DFT results

| formula | system | functional | remark | log10 of the uptake rate on Ru(0001) over that on Si3N4 (150 °C) | log10 of the uptake rate on Ru(0001) over that on Si3N4 (250 °C) | log10 of the uptake rate on Ru(0001) over that on Si3N4 (350 °C) |
|---|---|---|---|---|---|---|
| bare Ru(0001) vs. amorphous Si₃N₄ (4.3 nm⁻² NH₂, 4.3 nm⁻² NH) | initial uptake of bis(ethylcyclopentadienyl)ruthenium after the inhibitor methoxytrimethylsilane (100 Pa; a layer with a one-molecule gap in each cell wherever it stays), at 10 Pa precursor | transition-state theory on rev-vdW-DF2//r2SCAN+rVV10 (no better than guessing on published processes) | this method missed its lab check on sticking probabilities; first steps on ideal surfaces, not a film's selectivity; one patch of a glass that a learned potential made; the slab has a lower form; this approach missed its lab check on selectivity; uptake on Ru(0001) is rough; uptake on Si3N4 is rough | 20.4 | 16.5 | 13.8 |